Task: estimate the DFT (PBEsol) result for a Ni_Co× center in NiCoSi₄ [R3̄m] (24-atom cell).
Answer: mean outward NN displacement Δr around the defect 0.026 Å and largest atomic shift in the host crystal 0.026 Å

Task: estimate the DFT (PBEsol) result for a V_Si× center in TiSi₂O₆ [C222] (36-atom cell).
Answer: mean outward NN displacement Δr around the defect -0.295 Å and largest atomic shift in the host crystal 1.204 Å

Task: estimate the DFT (PBEsol) result for a Cu_Fe× center in copper iron selenide [P4̄2m] (32-atom cell).
Answer: mean outward NN displacement Δr around the defect 0.046 Å and largest atomic shift in the host crystal 0.047 Å

Q: What does DFT (r2SCAN) give for a Mo_Ga× center in GaMo₂C MAX phase [P6₃/mmc] (32-atom cell)?
A: The mean outward NN displacement Δr around the defect is 0.008 Å and the largest atomic shift in the host crystal is 0.041 Å.

Task: estimate the DFT (PBE) result for a V_In× center (site 2 of 2) in bixbyite indium(III) oxide (40-atom cell).
Answer: mean outward NN displacement Δr around the defect 0.210 Å and largest atomic shift in the host crystal 0.223 Å

Task: estimate the DFT (PBE) result for a V_O× center (next to 4 Mg and 2 Zn) in ZnCdMg₂O₄ [P4/mmm] (32-atom cell).
Answer: mean outward NN displacement Δr around the defect 0.003 Å and largest atomic shift in the host crystal 0.302 Å

Task: estimate the PBE+D3(BJ) result for a Ga_S× center in ordered GaSe₀.₇₅S₀.₂₅ [P3m1] (32-atom cell).
Answer: mean outward NN displacement Δr around the defect 0.049 Å and largest atomic shift in the host crystal 0.121 Å

Q: What does DFT (r2SCAN) give for a neutral Si vacancy in B20 MnSi [P213] (32-atom cell)?
A: The mean outward NN displacement Δr around the defect is -0.021 Å and the largest atomic shift in the host crystal is 0.054 Å.

Task: estimate the DFT (PBE) result for a Mg_Al× center in Al₂IrMg [Fm3̄m] (32-atom cell).
Answer: mean outward NN displacement Δr around the defect 0.043 Å and largest atomic shift in the host crystal 0.074 Å

Task: estimate the DFT (PBEsol) result for a neutral Sb-on-P antisite (site 2 of 2) in Ga3P2Sb [P3m1] (24-atom cell).
Answer: mean outward NN displacement Δr around the defect 0.170 Å and largest atomic shift in the host crystal 0.182 Å

Task: estimate the DFT (PBEsol) result for a V_O× center (3-fold site) in Mn₂FeCuO₆ [R3] (40-atom cell).
Answer: mean outward NN displacement Δr around the defect 0.107 Å and largest atomic shift in the host crystal 0.188 Å

Q: What does DFT (PBEsol) give for a V_Ag× center in silver chromium disulfide [R3m] (28-atom cell)?
A: The mean outward NN displacement Δr around the defect is 0.006 Å and the largest atomic shift in the host crystal is 0.312 Å.

Q: What does DFT (PBE) give for a Vac_O× center (site 1 of 4) in VTi₂WO₈ [Cmm2] (24-atom cell)?
A: The mean outward NN displacement Δr around the defect is 0.315 Å and the largest atomic shift in the host crystal is 0.395 Å.

Q: What does DFT (PBEsol) give for a neutral Ta vacancy in TaNb2N3 [P-6m2] (24-atom cell)?
A: The mean outward NN displacement Δr around the defect is 0.084 Å and the largest atomic shift in the host crystal is 0.111 Å.

Task: estimate the DFT (PBEsol) result for a V_Li× center (site 1 of 2) in NbTaLi₂S₆ [R3] (30-atom cell).
Answer: mean outward NN displacement Δr around the defect -0.019 Å and largest atomic shift in the host crystal 0.098 Å

Task: estimate the DFT (PBE) result for a neutral Ag vacancy in SrAg2 [Imma] (24-atom cell).
Answer: mean outward NN displacement Δr around the defect 0.002 Å and largest atomic shift in the host crystal 0.120 Å